DFT (r2SCAN) gives ordered ZnS$_{0.5}$Se$_{0.5}$ in P3m1 a cell volume per atom of 21.1 Å3/atom. evGW0@r2SCAN predicts that ZrTeSe4 in C2/m (+1.5% biaxial strain in the (100) plane) has a calculated minimum direct band gap of 1.029 eV. hybrid DFT (HSE06) predicts that GaAl4N5 in I4/m (-3% uniaxial strain along [100]) has a calculated minimum direct band gap of 5.384 eV, a harmonic average of the effective mass of holes over crystal directions of 0.574 mₑ, a strain-induced change in total energy of 10.30 meV/atom and a uniaxial tensile stress (negative in compression) of -13.74 GPa. AM05 gives TaRuCoCu in Pmmm a cell volume per atom of 12.9 Å3/atom. DFT (LDA) predicts that NbTe2 in P63/mmc (remark: doubtful: it includes the strain energy of another functional's geometry) has a ΔH$_{f}$ of -0.45 eV/atom. MACE-MPA-0 (machine-learned potential) gives Sr2HgPBi in P21/m a G$_{VRH}$ of 15.23 GPa, a Hill-averaged Young's modulus of 39.29 GPa, a Hill-averaged Poisson ratio of 0.290, a polycrystalline longitudinal sound velocity of 2.914 km s⁻¹, a transverse elastic wave velocity in the polycrystal of 1.586 km s⁻¹ and a Debye temperature derived from elastic moduli of 162.9 K. DD-r2SCANH gives C4H5N3O2 in P1 (+1% uniaxial strain along [010]) a calculated minimum direct band gap of 5.048 eV. GAM gives Zn2Hg3S2Te3 in Imm2 (at 6 GPa) a calculated band-gap energy of 0.00 eV. PBEsol+D3(BJ)+SOC gives Na5NpO6 in C2/m (+1.5% biaxial strain in the (100) plane) a strain-induced change in total energy of 2.251 meV/atom and a mean in-plane stress σ$_{∥}$ (positive = tensile) of 1.912 GPa. DFT-PBEsol predicts that Gd$_{2}$Pd$_{6}$In in P-3m1 (under uniaxial strain of -1.5% in the [0001] direction) has a calculated band-gap energy of 0.00 eV. optPBE-vdW predicts that Si$_{5}$CSn$_{4}$ in R3m (-0.5% isotropic strain within the (11-20) plane) has a calculated band-gap energy of 0.00 eV. hybrid DFT (HSE06) gives Ca$_{2}$GaNbO$_{6}$ in I4/m a cell volume per atom of 11.5 Å3/atom. MS-PBEl gives ordered ZnSn$_{0.5}$Ge$_{0.5}$As$_{2}$ in Ama2 a DOS near E$_{F}$ (about ±0.4 eV) of 0.107 states/eV per atom. DFT (r2SCAN) predicts that ordered In$_{0.25}$Al$_{0.75}$P$_{0.75}$Sb$_{0.25}$ in Pmm2 (under uniaxial strain of +1% in the [001] direction) has a longest center-to-vertex distance in the Al coordination polyhedron of 2.616 Å and an average strain perpendicular to the loading direction of -0.322 %. PET-OMAD-S (machine-learned potential) predicts that Pt$_{7}$Al in Fm-3m (remark: without LO-TO splitting) has a highest Γ-point phonon frequency of 207 cm⁻¹. PET-OMat-S+D3(BJ) (machine-learned potential) gives As$_{2}$SSe$_{2}$ in R-3m (remark: without LO-TO splitting) a highest Γ-point phonon frequency of 258 cm⁻¹. DFT-PBEsol gives Sc$_{3}$PtZn$_{2}$ in P-3m1 a calculated band-gap energy of 0.00 eV. DFT-PBEsol predicts that ordered Ba$_{0.5}$Ca$_{0.5}$Cu$_{4}$P$_{2}$ in C2/m (+1.5% isotropic strain within the (100) plane) has a cell volume per atom of 16.1 Å3/atom. PET-OMAD-S (machine-learned potential) gives Mo2P in I4/mcm a cell volume per atom of 13.8 Å3/atom. DFT-PBEsol predicts that Ru$_{2}$PdNiSiGe$_{3}$ in P1 (P1 ordering, 17% unlike pairs) (remark: doubtful: a label or description may not fit the structure that was computed) has a relative energy vs. Cm ordering of -5.678 meV/atom. DFT-PBEsol gives Y$_{2}$PdMn$_{3}$In$_{4}$ in P-4m2 a magnetic moment of 1.05 μ_B/atom. DFT (r2SCAN) predicts that PtZn$_{7}$ in Fm-3m has a ΔH$_{f}$ of -0.18 eV/atom. DFT-PBEsol predicts that Al$_{2}$S$_{3}$ in C2/c (fixed Al$_{2}$Se$_{3}$ cell) has an electron effective mass of 0.54 mₑ. MACE-MPA-0 (machine-learned potential) predicts that ordered In$_{0.4}$Ga$_{0.6}$N in R3m has a ΔH$_{f}$ of -0.22 eV/atom.